First-principles data

- Ge(111) with one H on each top Ge atom, etch step (*Ge)3Ge(CH3) + HF(g) → (*Ge)2GeF(CH3) + *GeH (HF breaking the Ge-Ge back bond), surface unit cell of 1.25 nm²: ωB97M-V//r2SCAN+rVV10 (remark: not checked against measurements) adsorption energy E_ads prior to reaction, with negative values for exothermic adsorption -0.13 eV, energy change from the separated reactants to the product 0.56 eV